Task: estimate the r2SCAN+U result for CuCdPdO4 in Imma.
Answer: average Bader charge of Cu 1.22 e, average Bader charge of Cd 1.28 e, average Bader charge of Pd 1.50 e and average Bader charge of O -1.00 e

Q: What does r2SCAN give for Ga1 Pt6 Zr1 in P4/mmm (remark: metallic, and in good metals electrons carry most of the heat)?
A: The bulk-to-shear modulus ratio is 2.85, the longitudinal wave speed cL is 4.43 km s⁻¹, the transverse wave speed cT is 2.17 km s⁻¹, the Debye velocity is 2.43 km s⁻¹, the Debye temperature θD is 290 K and the minimum lattice thermal conductivity is 0.78 W/mK.

Q: What does r2SCAN give for Ce2 Ni3 Os1 in R-3m?
A: The imaginary dielectric function ε2 (interband only) at 0.5 eV is 91, the imaginary dielectric function ε2 (interband only) at 0.75 eV is 70, the imaginary dielectric function ε2 (interband only) at 1 eV is 57, the imaginary dielectric function ε2 (interband only) at 1.25 eV is 46, the imaginary dielectric function ε2 (interband only) at 1.5 eV is 40 and the imaginary dielectric function ε2 (interband only) at 2 eV is 35.

Q: What does r2SCAN give for PdRuO4 in P21/c?
A: The elastic shear modulus is 99.6 GPa, the Young's modulus is 260 GPa, the Poisson ratio is 0.30, the ρ_calc is 7.09 g/cm3, the bulk modulus (K) is 213 GPa and the universal anisotropy index A^U is 2.2.

Q: What does r2SCAN give for As1 Ca1 Ni1 in I41md?
A: The compression modulus is 86 GPa.

Q: What does r2SCAN+rVV10 give for La3BiO4Br4 in Pmm2?
A: The single-crystal elastic constant C44 is 34.5 GPa, the single-crystal elastic constant C55 is 34.8 GPa and the single-crystal elastic constant C66 is 56.7 GPa.

Q: What does r2SCAN+U+rVV10 give for Cl6 Cs1 Dy1 Mn1 in P312?
A: The VBM offset between the two spin channels is 1.05 eV and the spin splitting between the conduction band edges is 0.06 eV.

Q: What does HSE06 give for K1 O13 P4 Ta1 in P212121?
A: The calculated min. direct gap is 5.47 eV, the calculated Eg^SOC is 5.38 eV and the calculated minimum direct band gap with spin-orbit coupling is 5.38 eV.